Relaxed structures from a DFT study of Cu substituting for Al at the coincidence interface of Al-terminated θ-CuAl2(001) with N-terminated WC-type TaN(0001)

They can include metastable forms and reference structures, such as a clean host or a free molecule. Learned potentials proposed many of the starting structures, and made any amorphous part.

A slab (Al69Cu36N60Ta45), relaxed in r2SCAN with the first 48 atoms held:
210
Lattice="6.0007 6.0007 0 -12.0015 6.0007 0 0 0 35.67" pbc="T T F"
Ta 0.441 1.294 13.439
Ta 2.414 3.296 13.401
Ta -6.003 5.741 13.444
Ta -8.792 6.501 13.379
Ta -3.972 7.672 13.428
Ta -4.737 10.483 13.443
Ta -2.379 2.1 13.466
Ta -5.167 2.895 13.484
Ta -0.363 4.107 13.478
Ta -3.17 4.881 13.535
Ta 4.445 5.267 13.467
Ta 1.62 6.073 13.479
Ta -1.151 6.881 13.515
Ta -6.811 8.509 13.485
Ta -2.006 9.705 13.464
N 0.851 2.896 14.829
N -1.916 3.66 14.823
N -4.884 4.519 14.79
N -7.643 5.353 14.808
N 0.045 5.705 14.819
N -10.351 6.089 14.806
N -2.757 6.54 14.824
N -5.588 7.357 14.766
N 2.057 7.645 14.844
N -8.462 8.091 14.787
N -3.585 9.213 14.848
N -1.157 0.886 14.882
N 2.834 4.846 14.869
N -6.291 10.122 14.871
N -0.752 8.518 15.038
Al -6.489 4.3 15.822
Al -5.239 8.851 15.843
Al -0.708 2.571 15.868
Al 3.184 6.413 15.864
Al -8.789 6.513 15.942
Al -2.411 8.03 15.896
Al -5.866 11.696 15.854
Al 2.431 3.262 15.98
Cu -4.394 6.072 15.993
Al 0.871 7.958 16.275
Cu -2.256 4.601 16.615
Al 0.235 5.35 16.665
Al -6.303 6.619 17.544
Al -4.516 4.263 17.617
Cu -1.063 0.654 17.703
Cu -2.762 2.56 17.84
Cu -3.429 9.233 17.809
Cu -8.434 8.206 17.868
N -1.25 0.968 6.514
N 0.751 2.969 6.51
N -2.046 3.766 6.535
N -4.841 4.563 6.535
N 2.753 4.971 6.513
N -7.643 5.362 6.508
N -0.045 5.766 6.534
N -10.449 6.167 6.499
N -2.842 6.562 6.536
N -5.645 7.365 6.512
N 1.956 7.767 6.533
N -8.447 8.169 6.498
N -0.841 8.561 6.533
N -3.644 9.365 6.512
N -6.45 10.17 6.506
Ta 0.403 1.315 7.564
Ta -2.394 2.114 7.592
Ta -5.192 2.912 7.6
Ta 2.405 3.318 7.561
Ta -0.393 4.114 7.589
Ta -3.191 4.912 7.605
Ta 4.405 5.317 7.573
Ta -5.993 5.714 7.578
Ta 1.607 6.115 7.591
Ta -8.796 6.516 7.553
Ta -1.191 6.912 7.602
Ta -3.994 7.715 7.578
Ta -6.795 8.516 7.566
Ta -1.992 9.714 7.578
Ta -4.796 10.515 7.564
N -1.177 0.893 9.141
N 0.822 2.896 9.135
N 2.827 4.899 9.139
N -7.568 5.285 9.136
N -10.377 6.09 9.124
N -5.57 7.291 9.14
N -8.372 8.095 9.124
N -3.567 9.287 9.14
N -6.373 10.092 9.133
N -1.975 3.694 9.162
N -4.768 4.488 9.163
N 0.028 5.695 9.161
N -2.765 6.486 9.165
N 2.027 7.694 9.161
N -0.768 8.487 9.162
Ta 0.423 1.292 10.541
Ta 2.426 3.294 10.534
Ta -8.774 6.49 10.524
Ta -6.774 8.494 10.546
Ta -4.773 10.489 10.542
Ta -2.374 2.093 10.57
Ta -5.172 2.892 10.581
Ta -0.375 4.093 10.568
Ta -3.172 4.889 10.588
Ta 4.429 5.293 10.554
Ta -5.972 5.692 10.555
Ta 1.628 6.094 10.569
Ta -1.17 6.891 10.585
Ta -3.97 7.686 10.554
Ta -1.968 9.687 10.557
N -1.175 0.89 11.993
N 0.82 2.891 11.977
N -1.981 3.698 12.025
N -4.779 4.498 12.026
N 2.835 4.899 11.992
N -7.58 5.293 11.98
N 0.025 5.701 12.018
N -10.387 6.095 11.968
N -2.764 6.479 12.026
N -5.59 7.309 11.982
N 2.022 7.7 12.018
N -8.379 8.102 11.964
N -0.774 8.499 12.023
N -3.571 9.291 11.986
N -6.373 10.095 11.997
Cu -10.687 7.277 17.701
Cu 2.159 6.399 18.08
Cu -0.385 3.382 18.169
Cu -6.937 3.865 18.22
Cu -3.799 6.685 18.247
Cu -6.06 9.093 18.203
Al -8.801 5.528 18.53
Al 3.868 4.608 18.912
Al -2.335 4.737 19.218
Al -1.682 7.636 19.202
Al -5.503 11.437 19.352
Al 0.293 5.64 19.515
Al 1.733 2.906 19.616
Al -4.448 2.521 19.687
Al -1.491 1.48 19.802
Al -5.585 5.431 19.816
Al -7.327 7.434 19.917
Al -4.346 8.605 19.932
Cu -0.535 3.564 20.631
Cu 2.423 6.363 20.584
Cu -9.585 6.591 20.612
Cu -6.55 3.342 20.689
Cu -3.497 6.398 20.708
Cu -6.484 9.534 20.726
Al 0.415 1.45 21.849
Al -7.609 5.425 21.844
Al 4.474 5.496 21.768
Al -2.67 2.557 21.903
Al 1.476 4.458 21.942
Al -1.495 5.527 21.908
Al -2.554 8.462 21.947
Al -4.465 10.455 21.937
Al -4.527 4.365 22.014
Al -5.63 7.358 22.023
Al 0.403 7.389 21.965
Al -8.637 8.545 22.04
Cu -0.553 3.474 23.028
Cu -6.575 3.43 23.142
Cu -3.541 6.452 23.117
Cu 2.42 6.48 23.1
Cu -9.605 6.448 23.202
Cu -6.536 9.46 23.23
Al -5.83 11.66 24.022
Al -1.657 1.585 24.12
Al 3.37 4.467 24.092
Al -8.612 4.335 24.207
Al -2.626 4.366 24.183
Al 0.38 5.481 24.216
Al 1.478 2.55 24.301
Al -5.575 5.458 24.287
Al -7.533 7.377 24.302
Al -4.518 8.463 24.269
Al -4.576 2.445 24.37
Al -1.546 7.396 24.357
Cu -0.506 3.438 25.506
Cu -6.608 3.355 25.601
Cu -3.572 6.505 25.569
Al -9.859 6.208 25.753
Al -6.639 9.705 25.834
Al 2.592 6.409 25.927
Cu -2.79 2.772 26.296
Cu -5.74 7.311 26.294
Al -0.652 0.933 26.41
Al -7.411 5.479 26.398
Cu 2.873 4.098 26.463
Al -1.928 5.133 26.655
Cu 0.495 5.41 26.69
Al -3.515 9.294 26.725
Cu 1.342 2.277 26.848
Al -4.681 4.522 26.799
Cu -8.126 7.82 26.837
Cu -1.657 7.561 27.017
Cu 0.946 7.926 27.127
Cu -5.207 10.982 27.556
Al -0.442 3.466 28.118
Al -6.814 3.493 28.209
Al -3.744 6.761 28.153
Al 4.438 5.088 28.294
Al -6.15 8.761 28.39
Al -9.161 6.131 28.477
Al -2.586 1.632 28.613
Al 1.82 5.442 28.741
Al -6.352 6.094 28.79
Al 2.793 2.921 28.858
Al -0.805 6.141 28.901
Al 0.339 1.063 28.979
Al -2.977 4.208 29.033

A slab (Al69Cu36N60Ta45), relaxed in r2SCAN with the first 48 atoms held:
210
Lattice="6.0007 6.0007 0 -12.0015 6.0007 0 0 0 35.67" pbc="T T F"
Ta 0.441 1.294 13.439
Ta 2.414 3.296 13.401
Ta -6.003 5.741 13.444
Ta -8.792 6.501 13.379
Ta -3.972 7.672 13.428
Ta -4.737 10.483 13.443
Ta -2.379 2.1 13.466
Ta -5.167 2.895 13.484
Ta -0.363 4.107 13.478
Ta -3.17 4.881 13.535
Ta 4.445 5.267 13.467
Ta 1.62 6.073 13.479
Ta -1.151 6.881 13.515
Ta -6.811 8.509 13.485
Ta -2.006 9.705 13.464
N 0.851 2.896 14.829
N -1.916 3.66 14.823
N -4.884 4.519 14.79
N -7.643 5.353 14.808
N 0.045 5.705 14.819
N -10.351 6.089 14.806
N -2.757 6.54 14.824
N -5.588 7.357 14.766
N 2.057 7.645 14.844
N -8.462 8.091 14.787
N -3.585 9.213 14.848
N -1.157 0.886 14.882
N 2.834 4.846 14.869
N -6.291 10.122 14.871
N -0.752 8.518 15.038
Al -6.489 4.3 15.822
Al -5.239 8.851 15.843
Al -0.708 2.571 15.868
Al 3.184 6.413 15.864
Al -8.789 6.513 15.942
Al -2.411 8.03 15.896
Al -5.866 11.696 15.854
Al 2.431 3.262 15.98
Cu -4.394 6.072 15.993
Al 0.871 7.958 16.275
Cu -2.256 4.601 16.615
Al 0.235 5.35 16.665
Al -6.303 6.619 17.544
Al -4.516 4.263 17.617
Cu -1.063 0.654 17.703
Cu -2.762 2.56 17.84
Cu -3.429 9.233 17.809
Cu -8.434 8.206 17.868
N -1.25 0.968 6.515
N 0.751 2.969 6.51
N -2.046 3.766 6.535
N -4.841 4.563 6.535
N 2.753 4.971 6.513
N -7.643 5.362 6.508
N -0.045 5.766 6.534
N -10.449 6.167 6.499
N -2.842 6.562 6.536
N -5.645 7.365 6.513
N 1.956 7.767 6.534
N -8.447 8.169 6.498
N -0.841 8.562 6.533
N -3.644 9.365 6.512
N -6.45 10.17 6.506
Ta 0.403 1.315 7.564
Ta -2.394 2.114 7.592
Ta -5.192 2.912 7.6
Ta 2.405 3.318 7.561
Ta -0.393 4.114 7.589
Ta -3.191 4.912 7.605
Ta 4.405 5.317 7.573
Ta -5.994 5.714 7.578
Ta 1.607 6.115 7.591
Ta -8.796 6.516 7.553
Ta -1.191 6.912 7.603
Ta -3.994 7.715 7.579
Ta -6.795 8.516 7.566
Ta -1.992 9.714 7.578
Ta -4.796 10.515 7.564
N -1.177 0.893 9.141
N 0.822 2.896 9.135
N 2.827 4.899 9.14
N -7.568 5.285 9.136
N -10.377 6.09 9.124
N -5.571 7.291 9.14
N -8.372 8.095 9.125
N -3.567 9.287 9.14
N -6.373 10.092 9.134
N -1.975 3.694 9.162
N -4.768 4.488 9.163
N 0.027 5.695 9.161
N -2.766 6.486 9.165
N 2.027 7.694 9.161
N -0.768 8.487 9.162
Ta 0.423 1.292 10.541
Ta 2.426 3.294 10.535
Ta -8.775 6.49 10.525
Ta -6.774 8.494 10.547
Ta -4.773 10.489 10.542
Ta -2.374 2.093 10.571
Ta -5.172 2.892 10.581
Ta -0.375 4.094 10.568
Ta -3.172 4.889 10.589
Ta 4.429 5.293 10.554
Ta -5.972 5.692 10.555
Ta 1.628 6.094 10.569
Ta -1.17 6.891 10.585
Ta -3.97 7.686 10.554
Ta -1.968 9.687 10.557
N -1.175 0.89 11.993
N 0.82 2.891 11.978
N -1.98 3.698 12.025
N -4.779 4.498 12.026
N 2.835 4.899 11.992
N -7.58 5.293 11.98
N 0.025 5.701 12.018
N -10.387 6.095 11.968
N -2.763 6.479 12.026
N -5.59 7.309 11.982
N 2.022 7.7 12.018
N -8.379 8.103 11.964
N -0.774 8.499 12.023
N -3.571 9.291 11.986
N -6.374 10.095 11.997
Cu -10.682 7.281 17.734
Cu 2.155 6.402 18.084
Cu -0.39 3.396 18.161
Cu -6.93 3.858 18.217
Cu -3.803 6.686 18.245
Cu -6.061 9.092 18.196
Al -8.782 5.523 18.511
Al 3.884 4.621 18.896
Al -2.339 4.736 19.218
Al -1.694 7.646 19.206
Al -5.488 11.416 19.309
Al 0.286 5.66 19.53
Al 1.731 2.977 19.591
Al -4.414 2.533 19.716
Al -1.484 1.485 19.807
Al -5.58 5.431 19.813
Al -7.306 7.448 19.902
Al -4.359 8.605 19.93
Cu -9.594 6.638 20.533
Cu -0.532 3.579 20.624
Cu 2.435 6.348 20.59
Cu -6.542 3.345 20.677
Cu -3.5 6.401 20.704
Cu -6.492 9.557 20.71
Al -7.618 5.432 21.811
Al 4.502 5.514 21.819
Al 0.421 1.466 21.85
Al -2.651 2.567 21.917
Al -1.501 5.527 21.9
Al -2.563 8.483 21.931
Al -4.478 10.488 21.919
Al -4.513 4.363 22.016
Al 1.484 4.447 21.959
Al -5.645 7.378 22.021
Al 0.397 7.392 21.953
Al -8.61 8.574 22.011
Cu -0.562 3.497 23.039
Cu -6.603 3.452 23.124
Cu -9.575 6.485 23.094
Cu -3.534 6.454 23.106
Cu 2.427 6.477 23.098
Cu -6.53 9.498 23.231
Al -1.582 1.548 24.07
Al 3.389 4.42 24.124
Al -5.675 11.643 24.14
Al -8.659 4.459 24.217
Al -5.644 5.526 24.213
Al 0.372 5.484 24.189
Al -4.515 8.481 24.216
Al -4.606 2.49 24.32
Al 1.447 2.482 24.277
Al -2.569 4.433 24.278
Al -7.597 7.432 24.312
Al -1.555 7.404 24.311
Cu -0.498 3.492 25.589
Cu -3.529 6.493 25.561
Cu -0.727 9.353 25.583
Al 2.539 6.397 25.776
Al -6.464 9.761 26.001
Cu -2.81 2.727 26.154
Cu -5.747 7.34 26.222
Al -10.059 5.875 26.308
Al -0.664 1.034 26.393
Cu 2.965 4.15 26.527
Al -4.716 4.493 26.498
Al -7.404 5.493 26.483
Al -3.341 9.09 26.532
Cu 0.352 5.584 26.639
Cu 1.426 2.264 26.735
Cu -8.165 7.82 26.76
Cu -1.602 7.407 26.978
Al -2.036 4.925 27.1
Cu 1.035 7.942 27.126
Al -3.846 6.718 28.099
Al -6.701 3.372 28.219
Al 0.053 3.629 28.314
Al 4.675 5.153 28.278
Al -4.699 10.328 28.535
Al -2.269 1.881 28.551
Cu -6.019 5.702 28.595
Al 2.056 5.652 28.565
Al -6.367 8.209 28.601
Al 0.67 0.977 28.781
Al 2.808 2.952 28.816
Al -8.531 6.214 28.894
Al -0.463 6.454 28.932
Al -4.002 3.906 28.96

A slab (Al69Cu36N60Ta45), relaxed in r2SCAN with the first 48 atoms held:
210
Lattice="6.0007 6.0007 0 -12.0015 6.0007 0 0 0 35.67" pbc="T T F"
Ta 0.441 1.294 13.439
Ta 2.414 3.296 13.401
Ta -6.003 5.741 13.444
Ta -8.792 6.501 13.379
Ta -3.972 7.672 13.428
Ta -4.737 10.483 13.443
Ta -2.379 2.1 13.466
Ta -5.167 2.895 13.484
Ta -0.363 4.107 13.478
Ta -3.17 4.881 13.535
Ta 4.445 5.267 13.467
Ta 1.62 6.073 13.479
Ta -1.151 6.881 13.515
Ta -6.811 8.509 13.485
Ta -2.006 9.705 13.464
N 0.851 2.896 14.829
N -1.916 3.66 14.823
N -4.884 4.519 14.79
N -7.643 5.353 14.808
N 0.045 5.705 14.819
N -10.351 6.089 14.806
N -2.757 6.54 14.824
N -5.588 7.357 14.766
N 2.057 7.645 14.844
N -8.462 8.091 14.787
N -3.585 9.213 14.848
N -1.157 0.886 14.882
N 2.834 4.846 14.869
N -6.291 10.122 14.871
N -0.752 8.518 15.038
Al -6.489 4.3 15.822
Al -5.239 8.851 15.843
Al -0.708 2.571 15.868
Al 3.184 6.413 15.864
Al -8.789 6.513 15.942
Al -2.411 8.03 15.896
Al -5.866 11.696 15.854
Al 2.431 3.262 15.98
Cu -4.394 6.072 15.993
Al 0.871 7.958 16.275
Cu -2.256 4.601 16.615
Al 0.235 5.35 16.665
Al -6.303 6.619 17.544
Al -4.516 4.263 17.617
Cu -1.063 0.654 17.703
Cu -2.762 2.56 17.84
Cu -3.429 9.233 17.809
Cu -8.434 8.206 17.868
N -1.25 0.968 6.515
N 0.751 2.969 6.51
N -2.046 3.766 6.535
N -4.841 4.563 6.535
N 2.753 4.971 6.513
N -7.643 5.363 6.508
N -0.045 5.766 6.534
N -10.449 6.167 6.499
N -2.842 6.562 6.536
N -5.645 7.365 6.513
N 1.956 7.767 6.533
N -8.447 8.169 6.498
N -0.841 8.562 6.533
N -3.644 9.365 6.512
N -6.45 10.17 6.506
Ta 0.403 1.316 7.564
Ta -2.394 2.114 7.592
Ta -5.192 2.912 7.6
Ta 2.405 3.318 7.561
Ta -0.393 4.114 7.589
Ta -3.191 4.912 7.605
Ta 4.405 5.317 7.573
Ta -5.994 5.714 7.578
Ta 1.607 6.115 7.591
Ta -8.796 6.516 7.553
Ta -1.191 6.912 7.603
Ta -3.994 7.715 7.579
Ta -6.795 8.516 7.566
Ta -1.992 9.714 7.578
Ta -4.796 10.516 7.564
N -1.177 0.893 9.141
N 0.822 2.896 9.135
N 2.827 4.899 9.14
N -7.568 5.285 9.136
N -10.377 6.09 9.124
N -5.571 7.291 9.14
N -8.372 8.095 9.124
N -3.567 9.287 9.14
N -6.373 10.092 9.134
N -1.975 3.694 9.162
N -4.768 4.488 9.163
N 0.027 5.695 9.161
N -2.766 6.486 9.165
N 2.027 7.694 9.161
N -0.768 8.487 9.162
Ta 0.423 1.292 10.541
Ta 2.426 3.294 10.535
Ta -8.775 6.49 10.525
Ta -6.774 8.494 10.546
Ta -4.773 10.489 10.542
Ta -2.374 2.093 10.571
Ta -5.172 2.892 10.581
Ta -0.375 4.093 10.568
Ta -3.172 4.889 10.589
Ta 4.429 5.293 10.554
Ta -5.972 5.692 10.555
Ta 1.628 6.094 10.569
Ta -1.17 6.891 10.585
Ta -3.97 7.686 10.554
Ta -1.968 9.687 10.557
N -1.175 0.89 11.993
N 0.82 2.891 11.978
N -1.98 3.698 12.025
N -4.779 4.498 12.026
N 2.835 4.899 11.992
N -7.58 5.293 11.98
N 0.025 5.701 12.018
N -10.387 6.095 11.968
N -2.764 6.479 12.026
N -5.591 7.309 11.982
N 2.022 7.7 12.018
N -8.379 8.103 11.964
N -0.774 8.499 12.023
N -3.571 9.29 11.986
N -6.373 10.095 11.997
Cu -10.683 7.266 17.727
Cu 2.16 6.4 18.082
Cu -0.385 3.384 18.167
Cu -6.938 3.865 18.208
Cu -3.809 6.683 18.25
Cu -6.065 9.099 18.198
Al -8.796 5.523 18.532
Al 3.868 4.607 18.901
Al -2.335 4.738 19.214
Al -1.693 7.638 19.193
Al -5.507 11.428 19.358
Al 0.288 5.635 19.517
Al 1.727 2.923 19.613
Al -4.402 2.535 19.715
Al -1.498 1.48 19.805
Al -5.582 5.435 19.811
Al -7.32 7.445 19.911
Al -4.365 8.602 19.929
Cu -6.54 3.338 20.646
Cu -0.54 3.562 20.635
Cu 2.417 6.346 20.583
Cu -9.597 6.6 20.591
Cu -3.502 6.397 20.707
Cu -6.497 9.54 20.73
Al -7.62 5.427 21.79
Al 4.471 5.497 21.784
Al 0.405 1.451 21.869
Al -2.655 2.564 21.915
Al 1.468 4.436 21.945
Al -1.523 5.505 21.913
Al 0.379 7.371 21.926
Al -2.558 8.461 21.92
Al -4.498 4.368 22.001
Al -8.642 8.531 22.031
Al -4.485 10.443 21.955
Al -5.64 7.386 22.053
Cu -6.565 3.428 23.073
Cu -0.57 3.48 23.055
Cu -3.557 6.452 23.114
Cu 2.401 6.476 23.083
Cu -9.631 6.437 23.19
Cu -6.547 9.45 23.257
Al -1.668 1.595 24.113
Al -8.584 4.374 24.127
Al 3.329 4.425 24.067
Al -5.84 11.646 24.054
Al -5.636 5.483 24.226
Al 0.358 5.466 24.18
Al -4.575 2.473 24.313
Al 1.439 2.495 24.326
Al -2.573 4.432 24.323
Al -7.617 7.355 24.281
Al -1.585 7.405 24.294
Al -4.492 8.497 24.373
Cu -6.643 3.338 25.523
Cu -0.534 3.459 25.612
Cu -3.588 6.46 25.563
Al 2.513 6.368 25.816
Al -6.691 9.682 25.889
Al -9.974 5.927 25.96
Cu -5.895 7.277 26.162
Cu -2.804 2.689 26.252
Al -0.702 0.875 26.363
Cu 2.724 4.051 26.409
Cu -3.017 9.506 26.403
Al -4.713 4.471 26.54
Al -7.399 5.424 26.562
Cu 0.274 5.576 26.612
Cu -8.292 7.755 26.702
Cu 1.309 2.123 26.78
Cu -1.632 7.408 26.856
Cu 0.969 7.916 27.064
Al -2.172 5.021 27.17
Al -3.984 7.608 27.777
Al -4.791 10.259 28.047
Al -0.136 3.545 28.222
Al 4.526 4.981 28.227
Al -0.784 9.296 28.186
Al -6.602 8.302 28.528
Al -2.259 1.602 28.595
Al 1.903 5.549 28.579
Al 0.518 0.861 28.788
Al 2.659 2.93 28.785
Al -8.744 6.252 28.796
Al -3.966 3.612 28.908
Al -5.839 5.728 28.863
Al -0.549 6.487 28.887

A slab (Al69Cu36N60Ta45), relaxed in r2SCAN with the first 48 atoms held:
210
Lattice="6.0007 6.0007 0 -12.0015 6.0007 0 0 0 35.67" pbc="T T F"
Ta 0.441 1.294 13.439
Ta 2.414 3.296 13.401
Ta -6.003 5.741 13.444
Ta -8.792 6.501 13.379
Ta -3.972 7.672 13.428
Ta -4.737 10.483 13.443
Ta -2.379 2.1 13.466
Ta -5.167 2.895 13.484
Ta -0.363 4.107 13.478
Ta -3.17 4.881 13.535
Ta 4.445 5.267 13.467
Ta 1.62 6.073 13.479
Ta -1.151 6.881 13.515
Ta -6.811 8.509 13.485
Ta -2.006 9.705 13.464
N 0.851 2.896 14.829
N -1.916 3.66 14.823
N -4.884 4.519 14.79
N -7.643 5.353 14.808
N 0.045 5.705 14.819
N -10.351 6.089 14.806
N -2.757 6.54 14.824
N -5.588 7.357 14.766
N 2.057 7.645 14.844
N -8.462 8.091 14.787
N -3.585 9.213 14.848
N -1.157 0.886 14.882
N 2.834 4.846 14.869
N -6.291 10.122 14.871
N -0.752 8.518 15.038
Al -6.489 4.3 15.822
Al -5.239 8.851 15.843
Al -0.708 2.571 15.868
Al 3.184 6.413 15.864
Al -8.789 6.513 15.942
Al -2.411 8.03 15.896
Al -5.866 11.696 15.854
Al 2.431 3.262 15.98
Cu -4.394 6.072 15.993
Al 0.871 7.958 16.275
Cu -2.256 4.601 16.615
Al 0.235 5.35 16.665
Al -6.303 6.619 17.544
Al -4.516 4.263 17.617
Cu -1.063 0.654 17.703
Cu -2.762 2.56 17.84
Cu -3.429 9.233 17.809
Cu -8.434 8.206 17.868
N -1.25 0.968 6.515
N 0.751 2.969 6.51
N -2.046 3.766 6.535
N -4.841 4.563 6.535
N 2.753 4.971 6.513
N -7.643 5.362 6.508
N -0.045 5.766 6.534
N -10.449 6.167 6.499
N -2.842 6.562 6.536
N -5.645 7.365 6.513
N 1.956 7.767 6.534
N -8.447 8.169 6.498
N -0.841 8.561 6.533
N -3.644 9.365 6.512
N -6.45 10.17 6.506
Ta 0.403 1.316 7.565
Ta -2.394 2.114 7.592
Ta -5.192 2.912 7.6
Ta 2.405 3.317 7.561
Ta -0.393 4.114 7.589
Ta -3.191 4.912 7.605
Ta 4.405 5.317 7.573
Ta -5.994 5.714 7.578
Ta 1.607 6.115 7.591
Ta -8.796 6.516 7.553
Ta -1.191 6.912 7.602
Ta -3.994 7.714 7.578
Ta -6.795 8.516 7.566
Ta -1.993 9.714 7.578
Ta -4.796 10.516 7.564
N -1.177 0.893 9.141
N 0.822 2.896 9.135
N 2.827 4.899 9.14
N -7.568 5.285 9.136
N -10.377 6.09 9.125
N -5.571 7.291 9.14
N -8.372 8.095 9.125
N -3.567 9.287 9.14
N -6.373 10.093 9.134
N -1.975 3.694 9.162
N -4.768 4.488 9.163
N 0.027 5.695 9.161
N -2.766 6.486 9.165
N 2.026 7.694 9.161
N -0.768 8.487 9.162
Ta 0.423 1.292 10.542
Ta 2.426 3.295 10.535
Ta -8.775 6.49 10.525
Ta -6.774 8.494 10.547
Ta -4.773 10.489 10.542
Ta -2.374 2.093 10.571
Ta -5.172 2.892 10.581
Ta -0.375 4.094 10.568
Ta -3.172 4.889 10.588
Ta 4.429 5.293 10.554
Ta -5.972 5.692 10.555
Ta 1.628 6.094 10.569
Ta -1.17 6.891 10.585
Ta -3.97 7.686 10.554
Ta -1.968 9.687 10.557
N -1.175 0.89 11.993
N 0.82 2.891 11.978
N -1.98 3.698 12.025
N -4.779 4.498 12.026
N 2.835 4.899 11.992
N -7.58 5.293 11.98
N 0.025 5.7 12.019
N -10.387 6.095 11.968
N -2.764 6.479 12.026
N -5.591 7.309 11.982
N 2.022 7.699 12.018
N -8.379 8.103 11.964
N -0.774 8.499 12.023
N -3.571 9.291 11.986
N -6.373 10.096 11.997
Cu -10.684 7.28 17.722
Cu 2.166 6.403 18.105
Cu -0.388 3.386 18.174
Cu -6.938 3.867 18.223
Cu -3.769 6.672 18.237
Cu -6.062 9.096 18.191
Al -8.797 5.528 18.496
Al 3.873 4.611 18.87
Al -2.328 4.729 19.229
Al -1.673 7.642 19.21
Al -5.51 11.443 19.334
Al 0.298 5.636 19.546
Al 1.725 2.964 19.596
Al -1.536 1.487 19.807
Al -4.344 2.539 19.769
Al -5.546 5.408 19.812
Al -7.287 7.422 19.891
Al -4.363 8.551 19.91
Cu -9.581 6.627 20.535
Cu 2.423 6.328 20.64
Cu -6.498 3.316 20.688
Cu -0.538 3.556 20.656
Cu -3.48 6.382 20.726
Cu -6.491 9.544 20.682
Al 0.42 1.477 21.807
Al -7.589 5.408 21.753
Al 4.455 5.479 21.796
Al -4.419 10.442 21.844
Al -1.477 5.507 21.934
Al -2.524 8.448 21.926
Al -2.627 2.495 22.019
Al -4.479 4.352 22.032
Al 1.472 4.436 21.989
Al -5.621 7.329 22.01
Al 0.435 7.358 21.997
Al -8.627 8.556 21.98
Cu -6.555 3.43 23.138
Cu -0.568 3.461 23.103
Cu -3.507 6.445 23.136
Cu -9.57 6.458 23.112
Cu 2.481 6.441 23.199
Cu -6.537 9.459 23.156
Al -5.786 11.667 23.838
Al -8.569 4.395 24.107
Al 3.36 4.326 24.225
Al -7.565 7.428 24.25
Al -4.477 8.485 24.18
Al -1.565 1.597 24.334
Al -4.582 2.509 24.307
Al 1.393 2.476 24.31
Al -2.559 4.453 24.287
Al 0.451 5.384 24.26
Al -5.631 5.521 24.301
Al -1.466 7.361 24.402
Cu -6.717 3.499 25.606
Cu -3.594 6.508 25.55
Al -9.837 6.155 25.676
Al -6.368 9.763 25.727
Cu -0.56 3.481 25.773
Al 2.526 6.446 25.837
Cu -0.3 0.273 26.107
Cu -2.975 2.9 26.138
Cu -5.843 7.408 26.216
Cu 1.847 4.095 26.278
Cu -8.439 8.281 26.476
Al -3.367 9.423 26.499
Al -7.462 5.62 26.584
Cu 0.073 5.814 26.637
Al -4.823 4.684 26.835
Cu -1.735 7.604 26.925
Cu 0.843 8.074 26.939
Al -2.208 5.059 27.13
Al 1.054 1.931 27.289
Cu 4.064 4.942 27.384
Al -1.598 1.587 27.776
Al -3.994 7.206 27.967
Al -5.087 11.032 28.002
Al -6.618 8.708 28.337
Al -6.722 3.384 28.368
Al -0.003 4.01 28.494
Al 1.958 6.079 28.484
Al -8.884 6.698 28.615
Al -3.67 2.898 28.741
Al 2.696 3.399 28.787
Al -6.183 5.982 29.009
Al -0.862 6.572 29.054
Al -3.354 5.296 29.661
